orthorhombic CuAsTe₂ [Pnma] was studied in r²SCAN+rVV10, where its number of 4s electrons per arsenic atom in filled states equals 1.9, its band center ε_4s − E_VBM of occupied As states equals -11.00 eV, its number of 4p electrons per arsenic atom in filled states equals 3.1, its band center ε_4p − E_VBM of occupied As states equals -3.93 eV, its number of 3d electrons per copper atom in filled states equals 9.8 and its band center ε_3d − E_VBM of occupied Cu states equals -2.64 eV.

Ca2Pd4CuSb3 [P-4m2] was studied in r²SCAN, where its perceptual lightness L* equals 76, its CIE a* equals 1, its CIELAB yellow-blue coordinate b* equals 6 and its CIELAB chroma C* equals 6.

tetragonal CaLaMg₂Co [P4/mmm] was studied in r²SCAN, where its resistivity–mean free path product along the worst axis equals 41.0 ×10⁻¹⁶ Ω m².

Within r²SCAN, cubic gadolinium stannate (Gd₂Sn₂O₇) [Fd3̄m] is found to have a V_zz(Gd) of -18.4 ×10²¹ V/m², a Gd quadrupolar asymmetry parameter η_Q of 0.00, a modulus of the gadolinium nuclear quadrupole coupling e²Qq/h of 566 MHz, a highest ν_NQR(Gd) of 283 MHz, a V_zz(Sn) of 8.43 ×10²¹ V/m² and a Sn quadrupolar asymmetry parameter η_Q of 0.00.

tetragonal La₂AgZn [P4/mmm] was studied in r²SCAN, where its elastic stiffness C11 equals 74.0 GPa, its elastic stiffness C12 equals 42.4 GPa, its elastic stiffness C13 equals 41.7 GPa, its elastic stiffness C33 equals 57.1 GPa, its elastic stiffness C44 equals 28.7 GPa and its elastic stiffness C66 equals 30.2 GPa.

monoclinic Ca₅YTe₆ [C2/m] was studied in r²SCAN+rVV10, where its ε″ (interband, 3 eV) equals 2.5 and its ε″ (interband, 5 eV) equals 8.5.

Within r²SCAN with spin–orbit coupling, monoclinic Ba₂MgAl₂Sb₄ [C2/m] is found to have a spin-splitting energy ΔE (VB) of 0.00 meV, a valence-band linear Rashba/Dresselhaus spin-splitting coefficient of 0.00 eV Å, a magnitude of the conduction-band spin splitting of 0.00 meV and a k-linear conduction-band spin-splitting coefficient of 0.00 eV Å.

Within r²SCAN+rVV10, cubic ammonium hexachloroplatinate ((NH₄)₂PtCl₆) [Fm3̄m] is found to have a V_zz(N) of 0.00 ×10²¹ V/m², a V_zz(H) of 3.13 ×10²¹ V/m², a H quadrupolar asymmetry parameter η_Q of 0.00, a modulus of the hydrogen nuclear quadrupole coupling e²Qq/h of 0.217 MHz, a highest ν_NQR(H) of 0.162 MHz and a V_zz(Pt) of 0.00 ×10²¹ V/m².

Within r²SCAN, rhombohedral LiPtF₆ [R3̄] is found to have a mean Bader charge on lithium atoms of 0.93 e, a mean Bader charge on platinum atoms of 2.33 e and a mean Bader charge on fluorine atoms of -0.54 e.

Within r²SCAN+rVV10, tetragonal NaAgTe₂Se₄ [I4̄2m] is found to have a minimum Ag–Se interatomic distance of 2.65 angstrom, a minimum Te–Se interatomic distance of 2.71 angstrom and a minimum Na–Se interatomic distance of 2.93 angstrom.

Within r²SCAN+rVV10 shifted to the HSE06 gap, monoclinic C₁₃H₁₀ClI₂N [C2/c] is found to have a long-wavelength refractive index of 2.19, a high-frequency dielectric constant of 4.82, a refractive index n (λ = 589 nm) of 2.53, a long-wavelength birefringence of 0.810, a birefringence at 589 nm of 1.289 and an optical absorption edge at 1 μm⁻¹ (direct transitions only) of 2.57 eV.

tetragonal ZrIn₂ [I4₁/amd] was studied in r²SCAN, where its mean Bader charge on zirconium atoms equals 1.10 e and its mean Bader charge on indium atoms equals -0.55 e.

monoclinic C₂H₅IN₆PbS [P2₁/c] was studied in r²SCAN+rVV10, where its elastic stiffness C44 equals 4.0 GPa, its elastic stiffness C55 equals 9.1 GPa, its elastic stiffness C66 equals 7.7 GPa, its elastic stiffness C15 equals -5.5 GPa, its elastic stiffness C25 equals -1.8 GPa and its elastic stiffness C35 equals 3.8 GPa.

tetragonal LiMgGaF₆ [P4₂nm] was studied in r²SCAN, where its number of 4s electrons per gallium atom in filled states equals 0.4, its band center ε_4s − E_VBM of occupied Ga states equals -5.00 eV, its number of 4p electrons per gallium atom in filled states equals 0.6, its band center ε_4p − E_VBM of occupied Ga states equals -3.06 eV, its number of 2p electrons per fluorine atom in filled states equals 5.7 and its band center ε_2p − E_VBM of occupied F states equals -1.60 eV.

Within r²SCAN, tetragonal SrBiUO₂ [I4mm] is found to have an abs(m_spin) on U (SOC) of 1.43 Bohr magnetons and a net μ_spin (SOC) of 1.85 μB per formula unit.

Within r²SCAN, orthorhombic W₃MnB₄ [Pmm2] (remark: metallic, and in good metals electrons carry most of the heat) is found to have a Pugh ratio (K/G) of 1.53, a longitudinal sound velocity of 6.62 km s⁻¹, a shear sound velocity of 3.91 km s⁻¹, an average sound velocity of 4.34 km s⁻¹, a Debye temperature T_D of 600 K and a minimum lattice thermal conductivity of 1.7 W/(m K).

Within r²SCAN, orthorhombic Ba₅V₂O₄S₈ [Cmce] is found to have a cell volume per atom of 24.2 Å³/atom.

Within r²SCAN shifted to the HSE06 gap, monoclinic Lu₃BiO₃ [C2/m] is found to have a RI at 589 nm (along b) of 2.67, a RI at 589 nm (vibration direction 15° from a) of 3.01 and a refractive index at 589 nm at 43° to the c axis of 3.41.

Within r²SCAN+rVV10, orthorhombic LaGaSb₂ [C222₁] is found to have an ε″ (interband, 0.5 eV) of 28, an ε″ (interband, 0.75 eV) of 30, an ε″ (interband, 1 eV) of 22, an ε″ (interband, 1.25 eV) of 15, an ε″ (interband, 1.5 eV) of 16 and an ε″ (interband, 2 eV) of 16.

rhombohedral SrPd₄GaSn₂ [R3̄m] was studied in r²SCAN, where its minimum Pd–Ga interatomic distance equals 2.46 angstrom, its minimum Pd–Sn interatomic distance equals 2.61 angstrom and its minimum Sr–Pd interatomic distance equals 3.39 angstrom.

orthorhombic LuAP (LuAlO₃) [Cmcm] was studied in r²SCAN shifted to the HSE06 gap, where its optical absorption edge at 1 μm⁻¹ (direct transitions only) equals 5.89 eV, its theoretical absorption onset relative to the band gap equals 0.63 eV, its optical absorption edge at 10 μm⁻¹ (direct transitions only) equals 7.05 eV, its direct contribution to the absorption coefficient at 589 nm equals 0.00 per μm and its limiting efficiency of a 0.5-micrometre-thick solar cell based on the direct absorption spectrum equals 0.0 %.

tetragonal Ag₄SbSe [P4/mmm] was studied in r²SCAN, where its Drude plasma energy ħΩ_p equals 3.66 eV, its square root of the mean-square Fermi velocity equals 8.30 ×10⁵ m/s, its ρλ equals 31.2 ×10⁻¹⁶ Ω m², its smallest intraband plasma frequency equals 1.92 eV, its maximum plasma energy ħω_p equals 4.27 eV and its electrical resistivity times electron mean free path (ρ·λ) for transport along the best axis equals 23.1 ×10⁻¹⁶ Ω m².

orthorhombic MnTi₂O₅ [Cmcm] was studied in HSE, where its maximum absolute local magnetic moment on Mn (atomic-sphere integration) equals 4.09 Bohr magnetons.

C15 LaOs₂ [Fd3̄m] was studied in r²SCAN, where its V_zz(La) equals 0.00 ×10²¹ V/m².

Within r²SCAN+rVV10, Pb2CdSnCl8 [P2/m] is found to have an E_f of -1.33 eV per atom.

Within r²SCAN, orthorhombic Sr₂NiPdGa₄ [Amm2] is found to have a spectral width of the hyperbolic regime of 0.00 eV and an absorptive part ε_2 of the interband dielectric function averaged from 800 to 2500 nm of 39.

Within r²SCAN, AcAlIrO6 [P312] is found to have a theoretical E_gap of 0.76 eV.

Within r²SCAN+rVV10, orthorhombic Cs₂LiGeBr₅ [Cmc2₁] is found to have an average Bader volume of Cs of 37.8 Å³, an average Bader volume of Li of 3.9 Å³, an average Bader volume of Ge of 18.6 Å³ and an average Bader volume of Br of 41.7 Å³.

orthorhombic Pd₃AuSn [Cmcm] was studied in r²SCAN, where its absorptive part ε_2 of the interband dielectric function averaged from 800 to 2500 nm equals 34.

monoclinic RbKSiSeS₂ [C2/m] was studied in r²SCAN+rVV10, where its hole effective mass at 3° from the normal to the ab plane equals 1.4 m_0, its effective hole mass parallel to b equals 1.5 m_0 and its effective hole mass along a direction 3° from the a axis equals 4.0 m_0.

BaBiMgF7 [P21/c] was studied in r²SCAN, where its modulus of the bismuth nuclear quadrupole coupling e²Qq/h equals 110 MHz, its highest ν_NQR(Bi) equals 18.0 MHz, its V_zz(Mg) equals -1.42 ×10²¹ V/m², its Mg quadrupolar asymmetry parameter η_Q equals 0.67, its modulus of the magnesium nuclear quadrupole coupling e²Qq/h equals 6.81 MHz and its highest ν_NQR(Mg) equals 1.90 MHz.

Within r²SCAN, monoclinic Ca₂AcRuO₆ [Pc] is found to have a magnetic moment per atom of 0.00 μ_B/atom.